{"formula": "InGa5AlSb7", "sg": "Cm", "case": "neutral vacant Sb site (site 4 of 7), 28-atom cell, from the pure elements", "xc": "LDA", "remark": "doubtful: it includes the strain energy of another functional's geometry", "formation enthalpy [eV]": 2.6}
{"formula": "Zr2TiNi4Sb4", "sg": "I-42m", "case": "neutral vacant Zr site, 33-atom cell, from the pure elements", "xc": "PBEsol", "formation enthalpy [eV]": 3.9}